First-principles data

r²SCAN+rVV10 run on a free-standing (100) film of 6 cation layers cut from polar orthorhombic (Pca21) HfO2, polar axis c, 1×2 cell, bare, doped with 2 Al for Hf and 1 O vacancy per 51 Å² cell, dopants in the middle layers (remark: not checked against measurements; the doped film is only metastable) finished: average bond-vector distortion on doping, cation layer 1 from the surface, two-face average = 0.18 Å, average bond-vector distortion on doping, cation layer 2 from the surface, two-face average = 0.27 Å, average bond-vector distortion on doping, cation layer 3 from the surface, two-face average = 0.37 Å
r²SCAN+rVV10 run on 7-cation-layer α-Al2O3(0001) slab (corundum, R-3c) in vacuum, hkl referred to a 4.8×4.8×13.0 Å cell, p(2×2) surface cell, clean surfaces, 2 Mg substituting Al and 1 O vacancy per 78 Å², dopants in cation layer 2 (remark: not checked against measurements) finished: mean doping-induced bond-vector change in cation layer 1 from the dopant-side face = 0.22 Å, mean doping-induced bond-vector change in cation layer 2 from the dopant-side face = 0.22 Å, mean doping-induced bond-vector change in cation layer 3 from the dopant-side face = 0.13 Å, mean doping-induced bond-vector change in cation layer 4 from the dopant-side face = 0.03 Å, mean doping-induced bond-vector change in cation layer 5 from the dopant-side face = 0.01 Å, mean doping-induced bond-vector change in cation layer 6 from the dopant-side face = 0.00 Å
r²SCAN+rVV10 run on substrate-free ultrathin film of anatase-type TiO2 (parent space group I41/amd, (101) orientation, 6 cation layers), p(2×1), clean surfaces, 2 substitutional Sm at Ti sites with 1 O vacancy per 39 Å² cell, dopants in the middle of the film (remark: not checked against measurements) finished: average bond-vector distortion on doping, cation layer 1 from the surface, two-face average = 0.05 Å, average bond-vector distortion on doping, cation layer 2 from the surface, two-face average = 0.20 Å, average bond-vector distortion on doping, cation layer 3 from the surface, two-face average = 0.54 Å
r²SCAN+rVV10 run on a free-standing (101) film of 6 cation layers cut from anatase (I41/amd) TiO2, 2×1 cell, bare, doped with 1 Si for Ti per 39 Å² cell, dopants in the second cation layer (remark: not checked against measurements) finished: mean doping-induced bond-vector change in cation layer 1 from the dopant-side face = 0.06 Å, mean doping-induced bond-vector change in cation layer 2 from the dopant-side face = 0.11 Å, mean doping-induced bond-vector change in cation layer 3 from the dopant-side face = 0.05 Å, mean doping-induced bond-vector change in cation layer 4 from the dopant-side face = 0.02 Å, mean doping-induced bond-vector change in cation layer 5 from the dopant-side face = 0.01 Å, mean doping-induced bond-vector change in cation layer 6 from the dopant-side face = 0.01 Å
r²SCAN+rVV10 run on vacuum-separated ZrO2 (001) slab containing 6 cation layers and constructed from the monoclinic structure (space group P21/c), p(2×1), clean surfaces, 1 substitutional Ba at Zr sites with 1 O vacancy per 54 Å² cell, dopants in the surface cation layer (remark: not checked against measurements) finished: mean doping-induced bond-vector change in cation layer 1 from the dopant-side face = 0.75 Å, mean doping-induced bond-vector change in cation layer 2 from the dopant-side face = 0.30 Å, mean doping-induced bond-vector change in cation layer 3 from the dopant-side face = 0.12 Å, mean doping-induced bond-vector change in cation layer 4 from the dopant-side face = 0.06 Å, mean doping-induced bond-vector change in cation layer 5 from the dopant-side face = 0.04 Å, mean doping-induced bond-vector change in cation layer 6 from the dopant-side face = 0.03 Å
r²SCAN+rVV10 run on a free-standing (001) film of 6 cation layers cut from polar orthorhombic (Pca21) Hf0.5Zr0.5O2, polar axis c, Hf and Zr in alternate planes, 1×2 cell, with 2 × (OH⁻ added on the positive face and H⁺ added on the negative face), doped with 1 Mg for Hf and 1 O vacancy per 53 Å² cell, dopants in the outermost cation layer at the polarization's negative face (remark: not checked against measurements; includes a lasting rearrangement of the host) finished: dopant-induced mean bond-vector change of cation layer 1 (layers counted from the polarization's positive face) = 0.01 Å, dopant-induced mean bond-vector change of cation layer 2 (layers counted from the polarization's positive face) = 0.01 Å, dopant-induced mean bond-vector change of cation layer 3 (layers counted from the polarization's positive face) = 0.02 Å, dopant-induced mean bond-vector change of cation layer 4 (layers counted from the polarization's positive face) = 0.06 Å, dopant-induced mean bond-vector change of cation layer 5 (layers counted from the polarization's positive face) = 0.19 Å, dopant-induced mean bond-vector change of cation layer 6 (layers counted from the polarization's positive face) = 0.78 Å
r²SCAN+rVV10 run on 8-cation-layer α-Al2O3(01-12) slab (corundum, R-3c) in vacuum, indexed on a 4.8 × 4.8 × 13.0 Å cell, 2×2 supercell, clean, 1 Y substituting for Al per 97 Å² cell in the outermost cation layer (remark: not checked against measurements) finished: mean doping-induced bond-vector change in cation layer 1 from the dopant-side face = 0.14 Å, mean doping-induced bond-vector change in cation layer 2 from the dopant-side face = 0.06 Å, mean doping-induced bond-vector change in cation layer 3 from the dopant-side face = 0.02 Å, mean doping-induced bond-vector change in cation layer 4 from the dopant-side face = 0.01 Å, mean doping-induced bond-vector change in cation layer 5 from the dopant-side face = 0.00 Å, mean doping-induced bond-vector change in cation layer 6 from the dopant-side face = 0.00 Å
r²SCAN+rVV10 run on substrate-free film of 7 cation planes cut parallel to (100) from a halite-type MgO crystal (Fm-3m), bare 3×3 supercell of 79 Å² with 1 Ba substituting for Mg, dopants in cation layer 2 from the surface (remark: not checked against measurements) finished: mean doping-induced bond-vector change in cation layer 1 from the dopant-side face = 0.17 Å, mean doping-induced bond-vector change in cation layer 2 from the dopant-side face = 0.14 Å, mean doping-induced bond-vector change in cation layer 3 from the dopant-side face = 0.04 Å, mean doping-induced bond-vector change in cation layer 4 from the dopant-side face = 0.01 Å, mean doping-induced bond-vector change in cation layer 5 from the dopant-side face = 0.00 Å, mean doping-induced bond-vector change in cation layer 6 from the dopant-side face = 0.00 Å
r²SCAN+rVV10 run on vacuum-separated HfO2 (001) slab containing 6 cation layers and constructed from the monoclinic structure (space group P21/c), 2 × 1 lateral supercell, no passivation, Nb_Hf ×1 and N_O ×1 per 53 Å² cell, dopants in the outermost cation plane (remark: not checked against measurements) finished: mean doping-induced bond-vector change in cation layer 1 from the dopant-side face = 0.47 Å, mean doping-induced bond-vector change in cation layer 2 from the dopant-side face = 0.16 Å, mean doping-induced bond-vector change in cation layer 3 from the dopant-side face = 0.07 Å, mean doping-induced bond-vector change in cation layer 4 from the dopant-side face = 0.03 Å, mean doping-induced bond-vector change in cation layer 5 from the dopant-side face = 0.01 Å, mean doping-induced bond-vector change in cation layer 6 from the dopant-side face = 0.01 Å
r²SCAN+rVV10 run on vacuum-separated ZrO2 (-111) slab containing 6 cation layers and constructed from the monoclinic structure (space group P21/c), 2 Zr replaced by Sc in the middle of the film, with 1 O vacancy, per 44 Å² cell, no adsorbates (remark: not checked against measurements) finished: average bond-vector distortion on doping, cation layer 1 from the surface, two-face average = 0.04 Å, average bond-vector distortion on doping, cation layer 2 from the surface, two-face average = 0.06 Å, average bond-vector distortion on doping, cation layer 3 from the surface, two-face average = 0.26 Å